Computed values

Calculations on La3InCu4O8 (space group R-3m, #166) with revM11 yield a theoretical band gap of 8.41 eV.
With DD-PBE0, we obtain for NbVO5 (space group Ama2) (+3.6% biaxial strain in the (001) plane) a theoretical band gap of 4.49 eV.
Calculations on CdHfF6 (space group Fm-3m, #225) (at a pressure of 16 GPa) with r2SCAN meta-GGA yield a theoretical band gap of 6.50 eV.
Calculations on Co2RhNi3Cd6 (space group Immm, #71) with r2SCAN meta-GGA yield a theoretical band gap of 0.00 eV.